{"formula": "orthorhombic Sc₅ZrRu₆", "sg": "Immm", "case": "(001) slab, film thickness 6.7 Å", "xc": "HISS", "calculated band gap [eV]": 0.00}
{"formula": "orthorhombic Mg₂GaPN₄", "sg": "Pmn2₁", "xc": "r²SCAN", "remark": "doubtful", "hole mass (harmonic mean over directions) [m_e]": 1.569}
{"formula": "orthorhombic TiCo₂NiSi₂", "sg": "Pmn2₁", "xc": "PBEsol", "lowest optical phonon at the zone centre (negative if imaginary) [cm⁻¹]": 86.05}
{"formula": "Ti2Al", "sg": "P-62m", "case": "(10-10) surface, 4.3 Å film", "xc": "r²SCAN", "work function [eV]": 3.46}